We ran mBEEF on Ti3Cu2 [I4/mmm] (on the lattice of Zr3Cu2) and found that its DOS within ~0.2 eV of EF is 1.263 states/eV per atom.

When tetragonal Sn2RuIrCa [No. 119] is calculated with DFT (LDA), the DOS within ~0.2 eV of EF is 0.549 states/eV per atom.

We ran r2SCAN+rVV10 on YAg2Si2 [I4/mmm] and found that its DOS within ~0.2 eV of EF is 0.193 states/eV per atom.

We ran DFT-PBEsol on InBiO2 [P63/mmc] (-3.6% biaxial strain in the (11-20) plane) and found that its DOS within ~0.2 eV of EF is 0.149 states/eV per atom and its mean in-plane stress σ∥ (positive = tensile) is -8.685 GPa.

We ran DFT-r2SCAN on hexagonal BeLiAs [No. 194] and found that its DOS within ~0.2 eV of EF is 0.077 states/eV per atom.

We ran DFT-HSE06 on cubic SnNiFe2 [No. 216] and found that its DOS within ~0.2 eV of EF is 0.206 states/eV per atom, its spin polarization near EF is 14.64 % and its maximum local spin moment is 3.277 μB.

When ScRhCuAu [Pmmm] is calculated with r2SCAN-L, the DOS within ~0.2 eV of EF is 0.143 states/eV per atom.

We ran DFT (LDA) on tetragonal LaO2 [No. 139] (on the lattice of LaN2) and found that its DOS within ~0.2 eV of EF is 0.276 states/eV per atom and its average vF is 7.356 10⁵ m/s.

When tetragonal Ir2FeMo [No. 119] is calculated with DFT-PBEsol, the DOS within ~0.2 eV of EF is 0.928 states/eV per atom, the average vF is 3.885 10⁵ m/s, the G_VRH is 187.3 GPa, the aggregate Young's modulus Y (VRH) is 475.4 GPa, the C11 is 513.5 GPa and the C12 is 273.5 GPa.

We ran DFT-HSE06 on monoclinic Ga4In2AuAgLa2 [No. 5] and found that its DOS within ~0.2 eV of EF is 0.217 states/eV per atom.

We ran DFT-PBEsol on orthorhombic V2Ta [No. 63] and found that its DOS within ~0.2 eV of EF is 1.587 states/eV per atom.

We ran DFT-HSE06 on hexagonal HfTe [No. 187] and found that its DOS within ~0.2 eV of EF is 0.070 states/eV per atom.